DFT results

## CuAu-ordered copper indium disulfide (P-4m2, tetragonal), point defect P_In, substitution level 1/8
r2SCAN+rVV10 results
substitution energy E_sub: 3.2 eV

## K2TlInO4 (P2/m, monoclinic), point defect Zn_In, substitution level 1/4
r2SCAN results
substitution energy E_sub: 2.9 eV